DFT results

compound	symmetry	case	functional	remark	result
sapphire (Al$_{2}$O$_{3}$)	-	In$_\text{Al}$, total magnetization (μB): 0 for q = 0, 1 for q = -1	hybrid DFT (HSE06)	one charge is never the lowest (negative U); from an extrapolated curve; such values missed their lab check	relaxation energy in charge state -1, from the equilibrium geometry of charge state 0 1.48 eV; S (q = -1, from the q = 0 geometry) 33
alpha-quartz SiO$_{2}$	P3$_{2}$21	P$_\text{Si}$–V$_\text{Si}$, overall spin moment 1 μB when the defect charge is -2, 0 μB when it is -3, metastable arrangement when it is -2	HISS	one charge is never the lowest (negative U); an unsure charge correction; such values missed their lab check	relaxation energy in charge state -2, from the equilibrium geometry of charge state -3 1.45 eV; S (q = -2, from the q = -3 geometry) 48; effective vibrational energy ħΩ of the charge -2 state along the -2/-3 configuration coordinate 25 meV; relaxation energy in charge state -3, from the equilibrium geometry of charge state -2 1.47 eV; S (q = -3, from the q = -2 geometry) 46; effective vibrational energy ħΩ of the charge -3 state along the -2/-3 configuration coordinate 26 meV
m-HfO$_{2}$	-	V$_\text{O}$–H$_\text{i}$, O site surrounded by 4 Hf atoms averaging 2.20 Å away, m$_{tot}$(q = -1) = 0 μB, m$_{tot}$(q = -2) = 1 μB	DD-r2SCAN	such values missed their lab check	relaxation energy in charge state -1, from the equilibrium geometry of charge state -2 0.82 eV; S (q = -1, from the q = -2 geometry) 22; effective vibrational energy ħΩ of the charge -1 state along the -1/-2 configuration coordinate 29 meV; relaxation energy in charge state -2, from the equilibrium geometry of charge state -1 0.74 eV; S (q = -2, from the q = -1 geometry) 19; effective vibrational energy ħΩ of the charge -2 state along the -1/-2 configuration coordinate 29 meV
4H-SiC	-	N$_\text{C}$–O$_\text{C}$, one C(h) and one C(k) site, total magnetic moment 0 μB in charge state +1 and 1 μB in charge state 0, metastable configuration for charge +1	HISS	one charge is never the lowest (negative U); from an extrapolated curve; such values missed their lab check	relaxation energy in charge state 0, from the equilibrium geometry of charge state +1 1.08 eV
HfZrO$_{4}$	Pc	W$_\text{Hf}$–H$_\text{i}$, overall spin moment 1 μB when the defect charge is -2, 0 μB when it is -3, metastable arrangement when it is -2	DFT (r2SCAN)	such values missed their lab check	relaxation energy in charge state -2, from the equilibrium geometry of charge state -3 0.86 eV; S (q = -2, from the q = -3 geometry) 26; effective vibrational energy ħΩ of the charge -2 state along the -2/-3 configuration coordinate 26 meV; relaxation energy in charge state -3, from the equilibrium geometry of charge state -2 0.82 eV; S (q = -3, from the q = -2 geometry) 24; effective vibrational energy ħΩ of the charge -3 state along the -2/-3 configuration coordinate 27 meV
beta-Si$_{3}$N$_{4}$	P6$_{3}$/m	B$_\text{Si}$–C$_\text{N}$, N site surrounded by 3 Si atoms averaging 1.73 Å away, m$_{tot}$(q = +2) = 0 μB, m$_{tot}$(q = +1) = 1 μB	DFT (r2SCAN)	a lower electronic state was found; one charge would lose its carrier to a band; such values missed their lab check	relaxation energy in charge state +2, from the equilibrium geometry of charge state +1 0.62 eV; S (q = +2, from the q = +1 geometry) 16; effective vibrational energy ħΩ of the charge +2 state along the +2/+1 configuration coordinate 30 meV; relaxation energy in charge state +1, from the equilibrium geometry of charge state +2 1.97 eV; S (q = +1, from the q = +2 geometry) 33; effective vibrational energy ħΩ of the charge +1 state along the +2/+1 configuration coordinate 56 meV
diamond cubic Si	Fd-3m	interstitial Cr	r2SCAN with HSE06 band edges	a lower state may be missing; unreliable, as a larger cell changes the relaxation energy greatly	relaxation energy for hole capture in charge state 0 0.07 eV
AlN	-	Tc$_\text{Al}$, overall spin moment 4 μB when the defect charge is 0, 5 μB when it is -1, metastable arrangement when it is 0	DD-r2SCAN	such values missed their lab check	relaxation energy in charge state 0, from the equilibrium geometry of charge state -1 0.93 eV; S (q = 0, from the q = -1 geometry) 20; effective vibrational energy ħΩ of the charge 0 state along the 0/-1 configuration coordinate 40 meV; relaxation energy in charge state -1, from the equilibrium geometry of charge state 0 0.96 eV; S (q = -1, from the q = 0 geometry) 21; effective vibrational energy ħΩ of the charge -1 state along the 0/-1 configuration coordinate 39 meV
InGaZnO4	P2/m	Sn on Ga's site next to interstitial F, with its cations ordered, net spin 1 μB at charge +1 and 0 μB at charge 0	DD-r2SCAN	such values missed their lab check	relaxation energy in charge state 0, from the equilibrium geometry of charge state +1 1.95 eV
GaN	-	Li$_\text{Ga}$–F$_\text{i}$, total magnetization (μB): 0 for q = +1, 1 for q = 0	DFT (r2SCAN)	the same atoms are lower as another defect; the spin is unsure; may be a broken-symmetry spin state; one charge would lose its carrier to a band; from an extrapolated curve; such values missed their lab check	relaxation energy in charge state +1, from the equilibrium geometry of charge state 0 0.42 eV; S (q = +1, from the q = 0 geometry) 13
anatase TiO2	I41/amd	Mg on Ti's site, net spin 1 μB at charge +1 and 0 μB at charge 0	DD-r2SCAN	the same atoms are lower as another defect; from an extrapolated curve; such values missed their lab check	relaxation energy in charge state +1, from the equilibrium geometry of charge state 0 1.30 eV; S (q = +1, from the q = 0 geometry) 30
GaAs	-	Be$_\text{Ga}$–V$_\text{Ga}$, total magnetization (μB): 2 for q = -2, 1 for q = -3	HISS	the pair isn't bound at some charges; such values missed their lab check	relaxation energy in charge state -2, from the equilibrium geometry of charge state -3 0.23 eV; S (q = -2, from the q = -3 geometry) 18; effective vibrational energy ħΩ of the charge -2 state along the -2/-3 configuration coordinate 12 meV; relaxation energy in charge state -3, from the equilibrium geometry of charge state -2 0.36 eV; S (q = -3, from the q = -2 geometry) 25; effective vibrational energy ħΩ of the charge -3 state along the -2/-3 configuration coordinate 14 meV
cubic Y$_{2}$O$_{3}$	Ia$\bar{3}$	O$_\text{i}$, overall spin moment 0 μB when the defect charge is 0, 1 μB when it is -1, metastable arrangement when it is 0	HISS	a lower electronic state was found; one charge is never the lowest (negative U); such values missed their lab check	relaxation energy in charge state 0, from the equilibrium geometry of charge state -1 3.60 eV
bixbyite In$_{2}$O$_{3}$	-	N$_\text{O}$–H$_\text{i}$, overall spin moment 1 μB when the defect charge is +3, 0 μB when it is +2, metastable arrangement when it is +2	hybrid DFT (HSE06)	it has rearranged away from the named sites; one charge is never the lowest (negative U); a lower electronic state was found; the pair isn't bound at some charges; such values missed their lab check	relaxation energy in charge state +3, from the equilibrium geometry of charge state +2 1.24 eV; S (q = +3, from the q = +2 geometry) 41; effective vibrational energy ħΩ of the charge +3 state along the +3/+2 configuration coordinate 27 meV; relaxation energy in charge state +2, from the equilibrium geometry of charge state +3 1.47 eV; S (q = +2, from the q = +3 geometry) 43; effective vibrational energy ħΩ of the charge +2 state along the +3/+2 configuration coordinate 31 meV
monoclinic Ga$_{2}$O$_{3}$	-	N$_\text{O}$–V$_\text{O}$, O sites with 4 Ga ligands, mean bond length 2.01 Å, and 3 Ga ligands, mean bond length 1.87 Å, net spin moment 1 μB when the charge is 0 and 0 μB when it is -1, metastable geometry at charge 0	DFT (r2SCAN)	one charge is never the lowest (negative U); such values missed their lab check	relaxation energy in charge state 0, from the equilibrium geometry of charge state -1 1.03 eV; S (q = 0, from the q = -1 geometry) 34; effective vibrational energy ħΩ of the charge 0 state along the 0/-1 configuration coordinate 24 meV; relaxation energy in charge state -1, from the equilibrium geometry of charge state 0 1.26 eV; S (q = -1, from the q = 0 geometry) 35; effective vibrational energy ħΩ of the charge -1 state along the 0/-1 configuration coordinate 31 meV
hexagonal La$_{2}$O$_{3}$	P$\bar{3}$m1	Cr$_\text{La}$, total magnetization (μB): 1 for q = +4, 0 for q = +3	DFT (r2SCAN)	one charge would lose its carrier to a band; from an extrapolated curve; such values missed their lab check	relaxation energy in charge state +4, from the equilibrium geometry of charge state +3 0.60 eV; S (q = +4, from the q = +3 geometry) 24